Calculated properties

SiHI on Ni-terminated δ-Ni2Si(100), axes b < a < c / rev-vdW-DF2 / nearest-neighbour Si_ads–Ni_surf distance 2.19 Å / nearest-neighbour distance from adsorbate Si to surface Si 2.89 Å / nearest-neighbour I_ads–Ni_surf distance 2.56 Å / internal Si-H bond length of the adsorbate 1.50 Å / internal Si-I bond length of the adsorbate 2.90 Å